DFT results

r²SCAN+rVV10 predicts that a-Hf19.8Si9.2Al5.1O65.8 (remark: a learned potential made the glass) has a minimum thermal conductivity κ_min at room temperature from the Cahill model of 0.92 W/m-K, a high-temperature limit of the Cahill-Pohl minimum thermal conductivity of 1.0 W/m-K, a longitudinal sound velocity vl of 4.79 km s⁻¹ and a shear wave velocity of 2.59 km s⁻¹.

r²SCAN+rVV10 gives amorphous Si65La30B5 oxide (remark: a learned potential made the glass) a minimum thermal conductivity κ_min at room temperature from the Cahill model of 0.86 W/m-K, a high-temperature limit of the Cahill-Pohl minimum thermal conductivity of 0.95 W/m-K, a longitudinal sound velocity vl of 4.76 km s⁻¹ and a shear wave velocity of 2.58 km s⁻¹.

r²SCAN+rVV10 gives amorphous Nb60Hf33Te7 oxide (remark: a learned potential made the glass) a minimum thermal conductivity κ_min at room temperature from the Cahill model of 0.83 W/m-K, a high-temperature limit of the Cahill-Pohl minimum thermal conductivity of 0.90 W/m-K, a longitudinal sound velocity vl of 4.48 km s⁻¹ and a shear wave velocity of 2.40 km s⁻¹.

r²SCAN+rVV10 predicts that a-Si17.7Zr7La4.7P4O66.6 (remark: a learned potential made the glass) has a minimum thermal conductivity κ_min at room temperature from the Cahill model of 0.92 W/m-K, a high-temperature limit of the Cahill-Pohl minimum thermal conductivity of 1.0 W/m-K, a longitudinal sound velocity vl of 5.04 km s⁻¹ and a shear wave velocity of 2.84 km s⁻¹.